First-principles data

BEEF-vdW gives Cu2SbPS6 (#8) a computed band gap Eg of 0.42 eV.
PBEsol predicts that BeCdHgTe3 (#8) has a computed lowest direct band-gap energy E_dir of 0.710 eV.
PBEsol predicts that a Fe-for-Pd substitution (FePd) (site 1 of 2) in YPd4Au3 (#51) (1/16 substitution) has a length of lattice vector a of 9.209 Å, a cell length b of 5.910 Å, a lattice parameter c of 4.876 Å, an average distance from the dopant site to its 12 nearest neighbors of 2.846 Å and an atomic volume change ΔΩ/Ω0 of -0.156 %.
rMS-RPBEl predicts that CuAgAl2STe3 (#1) has a computed band gap Eg of 1.35 eV.
evGW@r²SCAN gives ordered Ge0.625Si0.375 (#6) a computed maximum bandgap in the neighbourhood of the Fermi energy of 0.660 eV and a computed gap between the highest occupied and lowest unoccupied levels of 0.660 eV.
PBEsol gives a neutral Al-on-P antisite (site 3 of 7) in In4Ga2AlP7 (Cm) (42-atom cell) (remark: doubtful) a total spin moment per cell of 0.265 μ_B and a maximum atom-resolved spin moment of 0.037 μ_B.
r²SCAN gives a Ga-for-Ir substitution (GaIr) in A15 Nb3Ir (Ga doping level: 25%) a near-Fermi-level density of states (DOS, window half-width ≈ 0.4 eV) of 0.819 states/eV per atom.
PET-OMAD-S+D3(BJ) (machine-learned potential) predicts that a nanosheet of AgPbI3 (#36) (1L) has a formation enthalpy of -0.59 eV atom⁻¹.
PBEsol gives Cu3AuIn8 (#89) a computed band gap Eg of 0.00 eV.
PBEsol gives HfNbInC (#164) a lowest optical phonon frequency at Γ (imaginary shown as negative) of 58.47 1/cm.
PBEsol gives Sr substituting for La (12-fold site) in La3Cu (P4/mmm) (1 in 24) a length of lattice vector a of 3.645 Å, a lattice parameter c of 8.631 Å, an average distance from the dopant site to its 12 nearest neighbors of 3.769 Å and an atomic volume change ΔΩ/Ω0 of 2.289 %.
MACE-MPA-0 (machine-learned potential) gives MgSc2Mn (#123) a formation enthalpy of -0.04 eV atom⁻¹.
HSE06 predicts that CsLiHgF6 (#149) has a computed band gap Eg of 0.00 eV.
r²SCAN predicts that a neutral Al self-interstitial (Al_i) in Ga2Al5P7 (#44) (28-atom supercell, elemental reference states) has a formation energy E_f of 4.34 eV.
r²SCAN predicts that the (11-20) surface of Hf2CSn (R3m) (6.6 Å film) has a near-Fermi-level density of states (DOS, window half-width ≈ 0.2 eV) of 0.679 states/eV per atom.
HSE06 predicts that SrCo2N2 (I4/mcm) has a computed band gap Eg of 0.00 eV.